TaSiC2 in P63mc, No. 186 (+3.6% biaxial strain in the (0001) plane, other dimensions held) was studied in PBEsol, where its avg. NN distance rNN equals 2.008 Å, its shortest Si nearest-neighbour distance equals 1.985 Å and its maximum distance from Si to its first-shell neighbors equals 1.986 Å.
Ga4Al4P7As in P3m1 was studied in PBEsol, where its unit-cell edge length a equals 3.866 Å, its lattice constant c equals 25.44 Å, its crystallographic density Dx equals 3.421 g/cc, its avg. NN distance rNN equals 2.368 Å, its shortest P nearest-neighbour distance equals 2.358 Å and its maximum distance from P to its first-shell neighbors equals 2.378 Å.
ordered MoS1.25Se0.75 in Pm, No. 6 was studied in HSE06@PBE, where its calculated minimum vertical band gap equals 1.666 eV.
Within PBE+D3(BJ), In2Ga2SSe3 in P3m1 (+2% biaxial strain in the (0001) plane) (remark: doubtful: the gap is so narrow that the bands may be inverted) is found to have a mh* (harmonic average over directions) of 0.271 mₑ.
Within r2SCAN+D3(BJ), PI3 in P63, No. 173 is found to have a volume per atom of 40.3 A^3/atom.
Within MACE-MPA-0 (machine-learned potential), ordered TiSi0.75Ge0.25 in P2/m, No. 10 (remark: doubtful; without LO-TO splitting) is found to have a highest optical phonon frequency at Γ of 370 cm-1.
Within PET-OMAD-S (machine-learned potential), ZrTiSi2 in Pmc21 (+1% uniaxial strain along [001]) is found to have a strain energy per atom of 0.798 meV atom⁻¹ and a uniaxial stress σ (positive in tension) of 1.534 GPa.
ZrGe3O8 in C222, No. 21 (on the lattice of ZrTi3O8) was studied in HSE06, where its calculated minimum vertical band gap equals 3.588 eV.